Simulation summary

Compound  Space group  System  Method  Remark  Result
monoclinic W<sub>5</sub>Si<sub>3</sub>  C2/c, #15  Ag atom occupying a W lattice site (Ag<sub>W</sub>) (15-fold site), 1 in 20  r2SCAN  -  density of states within about 0.4 eV of the Fermi level 0.516 states/eV per atom
tetragonal Cs2AsBr5  #107  neutral missing Br atom (site 2 of 2), pure-element reservoirs, 32-atom supercell  LDA  doubtful: it includes the strain energy of another functional's geometry  formation energy 2.19 eV